Computed values

Q: What does DFT-PBEsol give for orthorhombic PdLi2Au4 (Immm)?
A: The density of states N(E) averaged over approximately EF ± 0.4 eV is 0.311 states/eV per atom, the Voigt–Reuss–Hill shear modulus is 35.66 GPa, the Young's modulus (Voigt–Reuss–Hill average) is 97.18 GPa, the highest Gamma-point phonon wavenumber of the calculated cell is 341.7 cm⁻¹, the mixing enthalpy with respect to Immm Au4Li3 and Immm Au4Pd3 is -18.73 meV per atom and the polycrystalline Poisson's ratio ν (Hill average) is 0.362.

Task: estimate the DFT-HSE06 result for manganese on the titanium site (MnTi) (5-fold site) in tetragonal Ti2Ge (P4/nmm) (1 out of 16) (remark: doubtful: the cells may be in different spin or electronic states, so their differences needn't come from the stated change).
Answer: density of states N(E) averaged over approximately EF ± 0.4 eV 0.427 states/eV per atom, spin polarisation of the electronic states near the Fermi level -6.60 % and total spin moment per cell 4.534 μ_B